First-principles data

compound & symmetry & system & theory & result \\
\hline
TiHf$_2$S$_2$Se$_4$ & C2/m & two-dimensional crystal, 1-layer-thick film & HSE06+D3 & mean nearest-neighbour (NN) spacing 2.547 Å; thickness t measured between outermost atomic centres 3.123 Å; a 3.639 Å; cell parameter along the b axis 18.90 Å \\
IrRuZrSc & F$\bar{4}$3m & (1 1 0) surface plane, 9.1 Å thick film & DFT (r2SCAN) & mean nearest-neighbour (NN) spacing 2.716 Å; z$_{max}$ − z$_{min}$ of the slab's atomic positions 7.084 Å; shortest interatomic contact 2.648 Å \\
Y$_2$CaTe$_3$ & Immm & (0 1 0) surface plane, 9.2 Å thick film & DFT (r2SCAN) & mean nearest-neighbour (NN) spacing 3.022 Å; z$_{max}$ − z$_{min}$ of the slab's atomic positions 6.686 Å; shortest interatomic contact 2.891 Å \\
GaNb$_4$C$_2$P & P$\bar{6}$m2 & (11$\bar{2}$0) surface plane, 8.0 Å thick film & DFT (r2SCAN) & mean nearest-neighbour (NN) spacing 2.250 Å; z$_{max}$ − z$_{min}$ of the slab's atomic positions 7.047 Å; shortest interatomic contact 2.064 Å \\
AgScSe$_2$ & P$\bar{3}$m1 & (10$\bar{1}$0) surface plane, 13.4 Å thick film & hybrid DFT (HSE06) & mean nearest-neighbour (NN) spacing 2.703 Å; z$_{max}$ − z$_{min}$ of the slab's atomic positions 12.29 Å; shortest interatomic contact 2.605 Å \\
InZnAsTe & R3m & (11$\bar{2}$0) surface plane, 6.4 Å thick film & hybrid DFT (HSE06) & mean nearest-neighbour (NN) spacing 2.536 Å; z$_{max}$ − z$_{min}$ of the slab's atomic positions 4.829 Å; shortest interatomic contact 2.420 Å \\
Cu$_2$SiS$_3$ & Imm2 & (0 1 0) surface plane, 10.8 Å thick film & hybrid DFT (HSE06) & mean nearest-neighbour (NN) spacing 2.160 Å; z$_{max}$ − z$_{min}$ of the slab's atomic positions 9.161 Å; shortest interatomic contact 2.068 Å \\
NiPt$_3$ & Pmmm & (1 1 0) surface plane, 4.4 Å thick film & DFT (r2SCAN) & mean nearest-neighbour (NN) spacing 2.612 Å; z$_{max}$ − z$_{min}$ of the slab's atomic positions 2.328 Å; shortest interatomic contact 2.583 Å \\
tetragonal GeP & - & (1 1 0) surface plane, 12.5 Å thick film & DFT (r2SCAN) & mean nearest-neighbour (NN) spacing 2.380 Å; z$_{max}$ − z$_{min}$ of the slab's atomic positions 10.04 Å; shortest interatomic contact 2.365 Å \\
SnTi$_2$Ca$_2$O$_8$ & C2/m & (1 1 0) surface plane, 15.8 Å thick film & DFT (r2SCAN) & mean nearest-neighbour (NN) spacing 1.973 Å; z$_{max}$ − z$_{min}$ of the slab's atomic positions 14.58 Å; shortest interatomic contact 1.716 Å \\
Co$_3$Rh & P4/mmm & (1 1 0) surface plane, 3.6 Å thick film & DFT (PBEsol) & mean nearest-neighbour (NN) spacing 2.340 Å; z$_{max}$ − z$_{min}$ of the slab's atomic positions 1.838 Å; shortest interatomic contact 2.292 Å \\
AuPdCa$_2$ & P2$_1$/m & (0 1 0) surface plane, 8.9 Å thick film & DFT (r2SCAN) & mean nearest-neighbour (NN) spacing 2.862 Å; z$_{max}$ − z$_{min}$ of the slab's atomic positions 6.591 Å; shortest interatomic contact 2.764 Å \\